crystal; case; functional; remark; result
gas-phase oxidative addition Ru(cymene) + Si2H6 → Ru(cymene)(SiH3)2; cymene: p-cymene; ωB97X-D3(BJ); "a species has a lower, rearranged form; a species is a high-lying triplet, not what would really form"; "d(Si–Si) of the cleaved bond in the product 2.83 angstrom; Mayer bond order of the broken Si–Si bond in the product 0.30; Ru-Si distance of the shorter new bond in the product 2.36 angstrom; Mayer BO of the shorter new Ru-Si bond in the product 0.86; Ru-Si distance of the longer new bond in the product 2.38 angstrom; MBO(Ru-Si), longer new bond, product 0.85"
third intermediate in the aqueous cleavage of the Si-Si bond of SiF3-SiH2F (a cluster model of silicon) by F⁻; "3 further explicit waters, etchant at 1 mol/L, associative path; at this point: with the bond broken and a new group on the center"; B3LYP-D4/C-PCM; -; "r(Si–Si_leaving) 6.070 angstrom; Si–O bond distance (new bond) 1.698 angstrom; angle between the newly formed bond and the leaving-group bond 7 degrees"
first transition state in the aqueous cleavage of the Si-Si bond of SiHF2-SiH3 (a cluster model of silicon) by acid hydrolysis with H3O⁺; "3 further explicit waters, etchant at 1 mol/L, associative path; at this point: Si-O forms and H transfer"; B3LYP-D4/C-PCM; -; "r(Si–Si_leaving) 2.353 angstrom; unsigned wavenumber of the imaginary mode 89 cm-1; Si···O distance for the bond being formed 1.987 angstrom; forming bond–leaving group bond angle 96 degrees"
second intermediate in the aqueous cleavage of the Si-Si bond of SiH3-SiH3 (a cluster model of silicon) by NH3; "3 further explicit waters, etchant at 1 mol/L, direct path with no adduct; at this point: with the bond broken and a new group on the center"; B3LYP-D4/C-PCM; -; r(Si–Si_leaving) 5.807 angstrom
first transition state in the aqueous oxidation of the Si-Si bond of Si(OH)3-Si(OH)3 (a cluster model of silicon) by HO2⁻; "3 further explicit waters, etchant at 1 mol/L, multistep oxidation; at this point: Si-O forms and H transfer"; B3LYP-D4/C-PCM; -; "r(Si–Si_leaving) 2.356 angstrom; unsigned wavenumber of the imaginary mode 127 cm-1"
the third transition state in the aqueous cleavage of the Si-Si bond of SiF-Si at a corner of a ten-atom cage cut from silicon and capped with H, as on a (111) face (a cluster model of silicon) by NH2O⁻; "3 further explicit waters, etchant at 1 mol/L, associative path; at this point: H transfer"; B3LYP-D4/C-PCM; -; "r(Si–Si_leaving) 4.240 angstrom; unsigned wavenumber of the imaginary mode 902 cm-1"
first intermediate in the aqueous oxidation of the Si-Si bond of SiF3-SiH3 (a cluster model of silicon) by H2O2 with NH3; "3 further explicit waters, etchant at 1 mol/L, its parts already together, multistep oxidation; at this point: adduct"; B3LYP-D4/C-PCM; -; "r(Si–Si_leaving) 2.342 angstrom; Si–O bond distance (new bond) 1.931 angstrom; angle between the newly formed bond and the leaving-group bond 88 degrees"
transition state in the aqueous oxidation of the Si-Si bond of SiF2-Si on an edge of a ten-atom cage cut from silicon and capped with H, as on a (100) face (a cluster model of silicon) by ClO⁻; "3 further explicit waters, etchant at 1 mol/L, one-step oxidation; at this point: 2 Si-O bonds form, Si-Si breaks and O-Cl breaks"; B3LYP-D4/C-PCM; -; "r(Si–Si_leaving) 2.356 angstrom; unsigned wavenumber of the imaginary mode 146 cm-1; Si···O distance for the bond being formed 2.408 angstrom; forming bond–leaving group bond angle 77 degrees"
intermediate in the aqueous oxidation of the Si-Si bond of SiH3-SiH3 (a cluster model of silicon) by HO2⁻; "2 further explicit waters, etchant at 1 mol/L, multistep oxidation; at this point: with the bond whole"; B3LYP-D4/C-PCM; -; r(Si–Si_leaving) 2.353 angstrom
third intermediate in the aqueous cleavage of the Si-Si bond of SiF3-SiH3 (a cluster model of silicon) by F⁻ with NH4⁺; "3 further explicit waters, etchant at 1 mol/L, its parts already together, associative path; at this point: with the bond broken and a new group on the center"; B3LYP-D4/C-PCM; -; "r(Si–Si_leaving) 6.039 angstrom; Si–O bond distance (new bond) 1.705 angstrom; angle between the newly formed bond and the leaving-group bond 9 degrees"
transition structure for Mo(SiH3O)(SiH3)Cl3 formation by gas-phase addition of Si2H6 to MoOCl3; reaction path with spin multiplicity 2; ωB97X-V; -; "breaking Si-Si bond distance 2.80 angstrom; breaking-bond Si-Si bond order (Mayer) 0.41; incipient Mo–Si bond distance 2.63 angstrom; Mayer bond index for the forming Mo-Si bond 0.67; incipient Si–O bond distance 2.09 angstrom; Mayer bond index for the forming Si-O bond 0.46"
second transition state in the aqueous cleavage of the Si-Si bond of SiHF2-SiH3 (a cluster model of silicon) by HF2⁻ with NH4⁺; "3 further explicit waters, etchant at 1 mol/L, its parts already together, associative path; at this point: Si-F forms and H transfer"; B3LYP-D4/C-PCM; -; "r(Si–Si_leaving) 2.368 angstrom; unsigned wavenumber of the imaginary mode 94 cm-1; Si···F distance for the bond being formed 2.244 angstrom; forming bond–leaving group bond angle 81 degrees"
third transition state in the aqueous oxidation of the Si-Si bond of Si(OH)2-Si on an edge of a ten-atom cage cut from silicon and capped with H, as on a (100) face (a cluster model of silicon) by H2O2 with HCl; "3 further explicit waters, etchant at 1 mol/L, its parts already together, multistep oxidation; at this point: Si-O forms, Si-Si breaks, O-O breaks and H transfer"; B3LYP-D4/C-PCM; -; "r(Si–Si_leaving) 2.472 angstrom; unsigned wavenumber of the imaginary mode 467 cm-1"
second transition state in the aqueous cleavage of the Si-Si bond of Si(OH)2-Si on an edge of a ten-atom cage cut from silicon and capped with H, as on a (100) face (a cluster model of silicon) by HF with H3O⁺; "3 further explicit waters, etchant at 1 mol/L, its parts already together, associative path; at this point: Si-Si breaks and 3 H transfers"; B3LYP-D4/C-PCM; -; "r(Si–Si_leaving) 3.515 angstrom; unsigned wavenumber of the imaginary mode 77 cm-1"
the fourth transition state in the aqueous cleavage of the Si-Si bond of Si(NH2)3-SiH3 (a cluster model of silicon-rich nitride) by HF2⁻; "3 further explicit waters, etchant at 1 mol/L, associative path; at this point: H transfer"; B3LYP-D4/C-PCM; -; "r(Si–Si_leaving) 4.638 angstrom; unsigned wavenumber of the imaginary mode 1352 cm-1"
first transition state in the aqueous cleavage of the Si-Si bond of Si(OH)F-Si on an edge of a ten-atom cage cut from silicon and capped with H, as on a (100) face (a cluster model of silicon) by F⁻ with NH4⁺; "3 further explicit waters, etchant at 1 mol/L, its parts already together, associative path; at this point: Si-F forms"; B3LYP-D4/C-PCM; -; "r(Si–Si_leaving) 2.351 angstrom; unsigned wavenumber of the imaginary mode 79 cm-1; Si···F distance for the bond being formed 2.239 angstrom; forming bond–leaving group bond angle 86 degrees"